First-principles data

[r2SCAN+rVV10] RbUI6 (C2/m): energy separation to the next valence band of the same spin = 0.34 eV
[r2SCAN meta-GGA] CuZn2TeO6 (P21/c, #14): energy above hull (E_hull) = 33 meV per atom, cohesive energy (E_coh) = 3.86 eV per atom, volumetric mass density = 6.48 g cm⁻³, E_form (SOC) = -1.234 eV per atom
[r2SCAN meta-GGA] Sr2AgGa3Ge4 (P-4m2, #115): wavelength of the dip in reflectivity = 580 nm, reflectivity at the bottom of the spectral dip = 51 %
[r2SCAN meta-GGA] CaGeIrO6 (P-31c): bulk modulus B_0 = 119 GPa
[r2SCAN meta-GGA] Ba3Zn2Ge4 (C2/m, #12): mean net atomic charge of Ba from Bader analysis = 1.24 e, mean net atomic charge of Zn from Bader analysis = -0.09 e, mean net atomic charge of Ge from Bader analysis = -0.88 e
[r2SCAN meta-GGA] Y2PdGa (P21/m, #11): plasma frequency ω_p = 2.83 eV, r.m.s. Fermi speed = 3.34 ×10⁵ m/s, ρλ = 22.2 ×10⁻¹⁶ Ω m², ħω_p,min = 2.37 eV, ω_p,max = 3.39 eV, resistivity scaling figure of merit ρλ for the best axis = 16.6 ×10⁻¹⁶ Ω m²
[r2SCAN meta-GGA] Ca2IrPtSn4 (Amm2, #38) (remark: metallic, and in good metals electrons carry most of the heat): K/μ = 2.02, longitudinal sound velocity v_L = 3.83 km/s, transverse wave speed c_T = 2.09 km/s, mean sound velocity v_m = 2.33 km/s, Debye temperature = 246 K, minimum lattice contribution to the thermal conductivity = 0.56 W/m·K
[r2SCAN meta-GGA] Ti2Rh2Sn (P4/mbm): plasma frequency ω_p = 2.59 eV, r.m.s. Fermi speed = 4.25 ×10⁵ m/s, ρλ = 33.4 ×10⁻¹⁶ Ω m², ħω_p,min = 2.36 eV, ω_p,max = 3.00 eV, resistivity scaling figure of merit ρλ for the best axis = 26.3 ×10⁻¹⁶ Ω m²
[r2SCAN+rVV10] Tl3USb3S8 (R-3m): ΔH_f = -0.64 eV per atom
[r2SCAN+rVV10] C13H13N3O4 (P21, #4): mean net atomic charge of C from Bader analysis = 0.20 e, mean net atomic charge of H from Bader analysis = 0.24 e, mean net atomic charge of O from Bader analysis = -0.89 e, mean net atomic charge of N from Bader analysis = -0.71 e
[r2SCAN+U] CuCo(PO4)2 (P21/m, #11): mean atoms-in-molecules (AIM) basin volume for Cu = 10.2 Å^3, mean atoms-in-molecules (AIM) basin volume for Co = 8.2 Å^3, mean atoms-in-molecules (AIM) basin volume for P = 2.8 Å^3, mean atoms-in-molecules (AIM) basin volume for O = 14.7 Å^3
[r2SCAN meta-GGA] ZrNb4Mn5 (P4/mmm): average imaginary part of the interband relative permittivity (800–2500 nm) = 39
[HSE06 hybrid DFT] C2H3Cl3GaN (Pnma, #62): computed band gap = 6.52 eV
[r2SCAN meta-GGA] Sr3Ag8 (Immm, #71): average volume per atom = 25.1 Å³ per atom
[r2SCAN meta-GGA] Pr2Tl (Pmmn, #59): density of states at the Fermi energy = 0.59 per eV per atom
[r2SCAN meta-GGA] Sc2HfTaC4 (P2/m, #10): energy width ΔE of the hyperbolic window = 0.00 eV, average imaginary part of the interband relative permittivity (800–2500 nm) = 26